DFT results

Formula & Space group & Case & Method & Remark & Result \\
\hline
Si & Fd-3m & Ti substituting for Si at the Lomer dislocation, Burgers vector 1/2⟨110⟩, line along ⟨110⟩, glide plane (001), core structure: 5/7 ring, one defect per 15.4 Å of line & r2SCAN & this method missed its lab check; the crystal between the cell's cores is strongly sheared & Eb to the dislocation (q = 0, Eb > 0 attractive) 1.32 eV \\
CSi & P63mc & Si vacancy at the pure-edge threading dislocation with b = a, 4H crystal, dislocation running along [0001], b = 1/3⟨11-20⟩, plane of glide (1-100), energetically preferred core of those found, line coverage of one defect per 10.1 Å & r2SCAN & this method missed its lab check in Si; may not be converged with the cell's size; a better reconstructed core would probably bind less; a neighbour fills the vacancy at the core or in the bulk & Eb to the dislocation (Eb > 0 attractive), EF − E_VBM = 0.69 eV 5.41 eV; Eb to the dislocation (Eb > 0 attractive), EF − E_VBM = 1.38 eV 6.16 eV \\
GaAs & F-43m & P on Ga's site at the As core of the 90° Shockley partial, Burgers vector 1/6⟨112⟩, line along ⟨110⟩, glide plane (111), core structure: glide set, with the double-period reconstruction, one defect per 16.0 Å of line & r2SCAN & this method missed its lab check in Si; the core shifts or is rebuilt, so it depends on the defects' spacing & Eb to the dislocation (q = 0, Eb > 0 attractive) 1.36 eV \\
W & Im-3m & 1/2⟨111⟩ edge dislocation with an H interstitial, 1/2⟨111⟩(110) slip system, dislocation line along ⟨112⟩, one defect every 7.7 Å along the dislocation & PBEsol & the same calculation in r2SCAN missed its lab check & dislocation binding energy Eb (Eb > 0 means attraction) 0.89 eV \\